DFT results

## cubic K2LiMnH6 (Fm-3m)
r²SCAN results
bulk modulus B: 30 GPa

## kesterite Cu2ZnGeS4 (I-4)
r²SCAN results
bulk modulus B: 83 GPa

## Co7NiSi16 (Fm-3m)
r²SCAN results
bulk modulus B: 196 GPa

## CaZr3P4 (R-3m)
r²SCAN results
bulk modulus B: 110 GPa

## rhombohedral Li2CaTi3Sb2Te3 (R3m)
r²SCAN results
bulk modulus B: 51 GPa

## orthorhombic Sc3Ni5Cu7Cd3 (Amm2)
r²SCAN+rVV10 results
bulk modulus B: 128 GPa

## tetragonal TiMn2C (I4/mmm)
r²SCAN results
bulk modulus B: 127 GPa

## tetragonal Ir4GaAl2 (I4/mmm)
r²SCAN results
bulk modulus B: 259 GPa